DFT results

DFT-r2SCAN run on silver thioaluminate in P3m1, #156 finished: mean electron effective mass = 0.27 m_e
DFT-r2SCAN run on WMoTe3Se in Pm, #6 finished: mean electron effective mass = 0.58 m_e
DFT-r2SCAN run on Zn2AlSbSe2 in Imm2, #44 finished: mean electron effective mass = 0.14 m_e
r²SCAN+rVV10 run on RbNbS2 in R3m, #160 finished: mean electron effective mass = 0.51 m_e
DFT-r2SCAN run on Li5AgAs2 in I-42d, #122 finished: mean electron effective mass = 0.45 m_e
DFT-r2SCAN run on double perovskite Ba2ScSbO6 finished: mean electron effective mass = 0.60 m_e
DFT-r2SCAN run on La2GeI2 in R-3m, #166 finished: mean electron effective mass = 0.48 m_e
r²SCAN+rVV10 run on NaSH in P4mm finished: mean electron effective mass = 0.45 m_e
DFT-r2SCAN run on Cu2HgZrSe4 in I-42m, #121 finished: mean electron effective mass = 0.56 m_e
DFT-r2SCAN run on ZnSc2S4 in Fd-3m finished: mean electron effective mass = 0.33 m_e
r²SCAN+rVV10 run on epsilon-indium(II) selenide finished: mean electron effective mass = 0.12 m_e; vs measured: InSe (phase not stated): electron mass 0.143 m_e
r²SCAN+rVV10 run on Ca3Al2As4 in Pnnm finished: mean electron effective mass = 0.34 m_e
DFT-r2SCAN run on bismuth scandium oxide in C2/c, #15 finished: mean electron effective mass = 0.55 m_e
r²SCAN+D4 run on Cd7Se6Br2 in P-4m2 finished: mean electron effective mass = 0.16 m_e
r²SCAN+rVV10 run on CsSnI2Cl in Pmc21, #26 finished: mean electron effective mass = 0.17 m_e
r²SCAN+rVV10 run on LiBaSb in P-6m2, #187 finished: mean electron effective mass = 0.47 m_e
DFT-r2SCAN run on NaNbO2 in P-6m2 finished: mean electron effective mass = 1.26 m_e
r²SCAN+rVV10 run on Si5H4 in Imma, #74 finished: mean electron effective mass = 0.33 m_e
DFT-r2SCAN run on HgZnI4 in C2/c, #15 finished: mean electron effective mass = 0.33 m_e
DFT-r2SCAN run on PbPo(BO3)2 in R-3, #148 finished: mean electron effective mass = 0.90 m_e
r²SCAN+rVV10 run on Pb2IBr2Cl in Pmn21, #31 finished: mean electron effective mass = 0.49 m_e
DFT-r2SCAN run on KNbS2 in P63/mmc, #194 finished: mean electron effective mass = 0.86 m_e
r²SCAN+D4 run on rhombohedral bismuth(III) iodide finished: mean electron effective mass = 0.94 m_e
r²SCAN+D4 run on Ga4GeSiS4 in P3m1, #156 finished: mean electron effective mass = 0.24 m_e
DFT-r2SCAN run on hafnium(IV) selenide in R-3m, #166 finished: mean electron effective mass = 0.37 m_e
DFT-r2SCAN run on NaGe2N3 in Cmc21, #36 finished: mean electron effective mass = 0.29 m_e
DFT-r2SCAN run on tin(II) oxide in C2/c, #15 finished: mean electron effective mass = 0.35 m_e
DFT-r2SCAN run on Ba2TaO3N in Immm, #71 finished: mean electron effective mass = 0.31 m_e
DFT-r2SCAN run on InGaS3 in Ama2, #40 finished: mean electron effective mass = 0.38 m_e
DFT-r2SCAN run on KCuO in Cmcm finished: mean electron effective mass = 1.39 m_e
r²SCAN+rVV10 run on indium thioiodide in Pmmn, #59 finished: mean electron effective mass = 0.53 m_e
r²SCAN+D4 run on NbS2Br2 in C2/m, #12 finished: mean electron effective mass = 1.28 m_e